1. InLiTe₂ (I4̄2d, no. 122): HSE06+D3 calculated lowest direct bandgap 2.47 eV, calculated SOC-corrected band gap 2.16 eV, mass density 5.08 g/cm³, energy above the lowest-energy combination of other phases -23 meV atom⁻¹ [experiment: band gap 1.46 eV (chalcopyrite), band gap 1.5 eV (tetragonal, direct), density 4.87 g/cm³ (tetragonal)]
2. CsSbSr (P4/nmm, no. 129): hybrid DFT (HSE06) calculated lowest direct bandgap 2.06 eV, calculated SOC-corrected band gap 1.91 eV
3. CaTi2O5 (Pmmn): hybrid DFT (HSE06) calculated lowest direct bandgap 4.91 eV, mass density 3.44 g/cm³, energy above the lowest-energy combination of other phases 11 meV atom⁻¹
4. Ga₂MgSe₂Te₂ (P3̄m1, no. 164): r2SCAN+rVV10 calculated lowest direct bandgap 1.69 eV